amorphous InGaZnO4 quenched at 3 K/ps, O atom (bonded to 3 Ga; 2.69 Å from the defect) at an O vacancy holding one H (charge -1; as H on metal; the missing O was bonded to 2 Ga and 2 Zn; nearest metals Zn at 1.3 Å, Zn at 1.6 Å, Ga at 2.3 Å, In at 2.8 Å and Ga at 3.2 Å) | DFT-r2SCAN (remark: not checked against measurements; a learned potential made the glass; it may ionize in a larger cell; metals trap two of the electrons, and in HSE06 such forms are almost never as stable as charge +1; without the cell's charged background, about 0.2 eV higher per unit of positive charge; with the core hole its sign may differ) | initial-state O 1s binding-energy shift (relative to its element's mean in the defect-free film): 0.62 eV | initial-state O 1s binding-energy shift (relative to the same atom without the defect): -0.09 eV